alpha-Al2O3 in R-3c, interstitial Ir, net spin 0 μB at charge -1 and 1 μB at charge -2 / HSE06 (remark: the same atoms are lower as another defect; one vibration describes it poorly; from an extrapolated curve; such values missed their lab check) / Huang Rhys factor (charge -2, from the geometry of charge -1) 78
alpha-quartz SiO2 in P3_221, #154, S substituting for O (S_{O}), net spin 0 μB at charge +2 and 1 μB at charge +1 / HISS (remark: it has rearranged away from the named sites; the same atoms are lower as another defect; a lower electronic state was found; one vibration describes it poorly; such values missed their lab check) / Huang Rhys factor (charge +2, from the geometry of charge +1) 55 / effective phonon energy (charge +2, along the +2/+1 configuration coordinate) 41 meV / Huang Rhys factor (charge +1, from the geometry of charge +2) 210 / effective phonon energy (charge +1, along the +2/+1 configuration coordinate) 17 meV / emission width at 0 K (electron capture at charge +2) 0.79 eV
diamond cubic Si in Fd-3m, Nb on Si's site, net spin 0 μB at charge +1 and 1 μB at charge 0 / HISS (remark: one vibration describes it poorly; such values missed their lab check) / Huang Rhys factor (charge +1, from the geometry of charge 0) 11 / effective phonon energy (charge +1, along the +1/0 configuration coordinate) 16 meV / Huang Rhys factor (charge 0, from the geometry of charge +1) 35 / effective phonon energy (charge 0, along the +1/0 configuration coordinate) 15 meV / emission width at 0 K (electron capture at charge +1) 0.04 eV
β-Si3N4, O interstitial (O_{i}), net spin 1 μB at charge -1 and 0 μB at charge -2 / HSE06 (remark: one charge is never the lowest (negative U); one vibration describes it poorly; such values missed their lab check) / Huang Rhys factor (charge -1, from the geometry of charge -2) 30 / effective phonon energy (charge -1, along the -1/-2 configuration coordinate) 38 meV / Huang Rhys factor (charge -2, from the geometry of charge -1) 48 / effective phonon energy (charge -2, along the -1/-2 configuration coordinate) 42 meV / emission width at 0 K (electron capture at charge -1) 0.48 eV